We ran PBEsol on HSE06 geometries on a cadmium–vacancy defect pair (Cd(Ga)–V(P)) in gallium phosphide (charge +1, spin 1/2, about Cs symmetry, nucleus: P with 4 Ga at 2.36 to 2.37 Å, 5.8 Å from the atom with the most spin, mean of 2 alike) (remark: this charge is never the stable one; the isotropic part lacks core polarization; in a test radical the isotropic part was over 25% off the all-electron value) and found that its isotropic ³¹P hyperfine coupling constant is 15.6 MHz and its ³¹P anisotropic hyperfine coupling constant b (A∥ = a + 2b) is 1.79 MHz.